Computed values

ZrVO4 (P2/c) / DFT (r2SCAN) / volumetric mass density 5.49 g/cc / E_hull (compound itself excluded from the hull) 16 meV per atom / energy of cohesion 6.79 eV atom⁻¹
SrSbO2Cl (Cmcm) / r2SCAN+rVV10 / magnetic moment 0.00 Bohr magnetons per atom
Au2BiSb3 (R-3), (10-11)-oriented surface / DFT (r2SCAN) / hydrogen adsorption energy calculated with the r²SCAN functional 0.29 eV / sulfur adsorption energy calculated with the r²SCAN functional 0.01 eV / difference in adsorption energies (H minus S) at the r²SCAN level 0.28 eV
YPdAl (Pnma) / DFT (r2SCAN) / cell volume per atom 19.8 Å^3/atom
AgTe2 (C2/m), neutral Ag vacancy, under silver-rich conditions / r2SCAN+rVV10 / defect formation enthalpy ΔH_f 0.33 eV
CaTm2S4 (Pnma), neutral S vacancy, under sulfur-rich conditions / DFT (r2SCAN) / defect formation enthalpy ΔH_f 4.72 eV
B6As (R-3m) / hybrid DFT (HSE06) (remark: with a line 82% as strong at 996 cm⁻¹) / wavenumber of the strongest Raman band above 50 cm⁻¹ at the HSE06 level 315 cm⁻¹
monoclinic Ga2O3, Cu-for-Ga substitution / the study of a defect (r2SCAN, along one configuration coordinate) / defect luminescence FWHM at 300 K 0.57 eV / total Huang-Rhys (HR) factor of the defect centre 14.7
TmNi3Zn9 (C2/m), (010)-oriented surface, NSP calculation / DFT (r2SCAN) / surface formation energy 1.51 J m⁻²
SrAl4O7 (C2/c), Fe-for-Al substitution / r2SCAN, against HSE06's band edges / donor depth below E_c 4.92 eV / acceptor ionization energy ΔE_A from the valence band edge 3.93 eV / energy separation between the deepest defect level and the nearest band edge 1.61 eV
TiV5C3 (C2/m) / DFT (r2SCAN) / cell volume per atom 11.3 Å^3/atom
Zr8O3N2 (R-3m) / DFT (r2SCAN) / shear modulus of elasticity 56 GPa / Young's modulus 152 GPa
Hf4BN3 (Pm-3m), dilute limit of Hg doping / DFT (r2SCAN) / enthalpy of solution of Hg 5.32 eV / solution energy of Hg referenced to its chemical potential at saturation 5.42 eV / Hg-induced volume change per dopant atom 21.5 Å3
Mn4Co3 (I4/mmm) / DFT (r2SCAN) / magnetic moment 0.00 Bohr magnetons per atom
Ga3BN4 (Cm) / DFT (r2SCAN) / calculated band-gap energy 2.77 eV
Y4CuTe3 (Cmmm) / r2SCAN+rVV10 / formation enthalpy -1.21 eV atom⁻¹
MnNi6Zn (P4/mmm) / DFT (r2SCAN) / cell volume per atom 11.1 Å^3/atom
Na3SnO3(NH2) (P-1) / DFT (r2SCAN) / magnetic moment 0.00 Bohr magnetons per atom
Y17FeZr6O36 (P1) / hybrid DFT (HSE06) / calculated band-gap energy 1.42 eV
Ba8HgNi7F32 (P1) / r2SCAN+U / volumetric mass density 5.35 g/cc / E_hull (compound itself excluded from the hull) 14 meV per atom
GaAl3N4 (Pm), Co-for-Al substitution / the study of a defect (r2SCAN, against HSE06's band edges) / ΔH_f of the defect at E_F = E_VBM + E_g/2 in its most favorable growth limit 2.52 eV
Y2NiGa (P2_1/m) / DFT (r2SCAN) / bulk modulus B_0 74 GPa
Ti7VO16 (Immm) / r2SCANh / cell volume per atom 10.2 Å^3/atom
NbAs (I4_1md), (103)-oriented surface / DFT (PBEsol) / surface formation energy 2.15 J m⁻²